PtPdLa2Ge4 [Amm2]; r2SCAN meta-GGA; DOS at the Fermi level (SOC included) 0.33 per eV per atom
BaPtAuBi2 [P21/m]; r²SCAN+rVV10; DOS at the Fermi level (SOC included) 0.27 per eV per atom
Hf5Sb [C2/m]; r2SCAN meta-GGA; DOS at the Fermi level (SOC included) 0.76 per eV per atom
InPt3Pd4 [C2/m]; r2SCAN meta-GGA; DOS at the Fermi level (SOC included) 1.10 per eV per atom
Pt5Ni4Mn4 [I4/m]; r2SCAN meta-GGA; DOS at the Fermi level (SOC included) 0.80 per eV per atom; spin-orbit-corrected cohesive energy E_coh 4.75 eV/atom
La6As3Te2Se [C2/m]; r²SCAN+rVV10; DOS at the Fermi level (SOC included) 0.42 per eV per atom
YIrH5 [Immm]; r2SCAN meta-GGA; DOS at the Fermi level (SOC included) 0.06 per eV per atom; spin-orbit-corrected cohesive energy E_coh 3.71 eV/atom
MgSc2Sb2 [P4/mbm]; r2SCAN meta-GGA; DOS at the Fermi level (SOC included) 0.23 per eV per atom
Zn2Pt2Ca [I4/mmm]; r2SCAN meta-GGA; DOS at the Fermi level (SOC included) 0.27 per eV per atom; spin-orbit-corrected cohesive energy E_coh 3.80 eV/atom
DyAgPb [P63mc]; r2SCAN meta-GGA; DOS at the Fermi level (SOC included) 0.12 per eV per atom
CoFeHf4P2 [Pm]; r2SCAN meta-GGA; DOS at the Fermi level (SOC included) 0.47 per eV per atom; spin-orbit-corrected cohesive energy E_coh 5.86 eV/atom
AlCuHf [P-62m]; r2SCAN meta-GGA; DOS at the Fermi level (SOC included) 0.28 per eV per atom; spin-orbit-corrected cohesive energy E_coh 4.94 eV/atom